SrPd₅P₂ (Immm) by r2SCAN → nearest neighbours (Pd–P) 2.30 Å, nearest neighbours (Sr–P) 3.21 Å
Sn₃As (Pmm2) by r2SCAN+rVV10 → field gradient Vzz (As) 2.87 ×10²¹ V/m², field gradient's asymmetry (As) 0.64, quadrupole coupling size (As) 21.6 MHz, highest NQR line (As) 11.5 MHz
Li₂AgCrF₈ (Cmmm) by r2SCAN+U → field gradient Vzz (Cr) -9.46 ×10²¹ V/m², field gradient's asymmetry (Cr) 0.54, quadrupole coupling size (Cr) 34.3 MHz, highest NQR line (Cr) 18.0 MHz
TaNi₄Ga₃ (R3̄m) by r2SCAN → absorption of a small sphere in water (400 to 700 nm) 12 μm²/μm³, absorption of a small sphere in water (700 to 1350 nm) 6.2 μm²/μm³